| crystal | space group | theory | r2SCAN gap without the coupling [eV] |
|---|---|---|---|
| monoclinic C3H5KN4O3S | P2_1/c, monoclinic | DFT (r2SCAN) | 4.53 |